Calculated properties

formula & system & functional & remark & result \\
\hline
perovskite-type SrTiO$_{3}$/SrZrO$_{3}$ superlattice with (111) interfaces & P21/c symmetry, alternating blocks of 1 and 1 cation planes, mechanically free & HSE06 on r2SCAN+rVV10 geometries & not checked against measurements & calculated energy gap 4.30 eV \\
Bi:ZrO$_{2}$ in the antipolar Pbca phase, 6.25 cation% Bi, with compensating V_O on 1.56% of O sites & fully relaxed, single Zr$_{30}$Bi$_{2}$O$_{63}$ SQS & HSE06 on r2SCAN+rVV10 geometries & not checked against measurements & calculated energy gap (counting any defect levels) 3.57 eV \\
180° wall between polar domains on the (10-10) plane of wurtzite GaN & IDB* zigzag inversion domain boundary, +2% biaxial strain perpendicular to the c axis & r2SCAN+rVV10 & not checked against measurements; small changes of the gap are unreliable & calculated energy gap (of a single domain, on the supercell's k-mesh) 2.12 eV; calculated energy gap (with the walls, on the supercell's k-mesh) 2.09 eV; VBM position relative to the single-domain VBM 0.04 eV; conduction band edge relative to a single domain's 0.01 eV \\
R-type WS$_{2}$ homobilayer with AbA BcB stacking & under 4 GPa of vertical compressive stress, atomic planes lettered upward, capitals mark anions & rev-vdW-DF2 & not checked against measurements & calculated energy gap 1.15 eV \\